First-principles data

Formula  Symmetry  System  Functional  Energy of formation [eV]
TaMo4Si3  C2/c  neutral Si vacancy (next to 8 Mo and 2 Si), 32-atom cell, from the pure elements  PBEsol  2.66